Computed values

An O atom (bonded to 1 In, 1 Ga and 2 Zn at 1.84 to 2.47 Å) in amorphous InGaZnO4 of low density (5.53 g/cm³) (defect-free, quenched sample 2) was studied in HSE06 on r2SCAN geometries (remark: such values missed their lab check; a learned potential made the glass), where its quadrupole coupling C_Q of ¹⁷O equals 3.68 MHz.

Within HSE06 on r2SCAN geometries, an O atom (bonded to 3 In and 1 Zn; 2.68 Å from the defect) at interstitial H (charge -1; as a hydroxyl; nearest metals In at 2.3 Å, Zn at 2.4 Å, In at 2.6 Å, In at 2.7 Å and In at 3.4 Å) in amorphous mixed oxide of indium, gallium and zinc in the atomic proportions 4:1:1 (remark: such values missed their lab check; a learned potential made the glass; it may ionize in a larger cell; metals trap two of the electrons, and in HSE06 such forms are almost never as stable as charge +1; includes a lasting rearrangement of the glass) is found to have a quadrupole coupling C_Q of ¹⁷O of 2.68 MHz.

An O atom (bonded to 2 In and 1 Ga; 3.36 Å from the defect) at interstitial H (charge +1; as a hydroxyl; nearest metals In at 2.3 Å, Ga at 2.6 Å, In at 2.6 Å, In at 2.7 Å and Ga at 2.9 Å) in amorphous In-Ga-Zn oxide (In:Ga:Zn = 2:2:1) was studied in r²SCAN (remark: such values missed their lab check; a learned potential made the glass), where its quadrupole coupling C_Q of ¹⁷O equals 5.35 MHz and its field-gradient asymmetry η equals 0.10.

An O atom (bonded to 2 In, 1 Ga and 1 Zn; 3.46 Å from the defect) at an O vacancy (charge +2; the missing O was bonded to 1 In and 2 Ga; nearest metals In at 2.1 Å, Ga at 2.6 Å, Ga at 2.7 Å, Zn at 3.2 Å and In at 3.3 Å) in amorphous mixed oxide of indium, gallium and zinc in the atomic proportions 2:1:1 was studied in LAK on r2SCAN geometries (remark: such values missed their lab check; a learned potential made the glass), where its quadrupole coupling C_Q of ¹⁷O equals -2.39 MHz.

An O atom (bonded to 3 In at 2.11 to 2.13 Å) in amorphous In2O3 (defect-free, quenched sample 3) was studied in HSE06 on r2SCAN geometries (remark: such values missed their lab check; a learned potential made the glass), where its quadrupole coupling C_Q of ¹⁷O equals 2.62 MHz.

An O atom (bonded to 1 In, 1 Ga and 2 Zn; 3.86 Å from the defect) at an O vacancy (charge +2; the missing O was bonded to 2 In and 2 Zn; nearest metals In at 2.2 Å, Zn at 2.2 Å, Zn at 2.2 Å, In at 2.3 Å and Zn at 3.6 Å) in amorphous mixed oxide of indium, gallium and zinc in the atomic proportions 5:1:6 was studied in HSE06 on r2SCAN geometries (remark: such values missed their lab check; a learned potential made the glass; includes a lasting rearrangement of the glass), where its quadrupole coupling C_Q of ¹⁷O equals 3.14 MHz.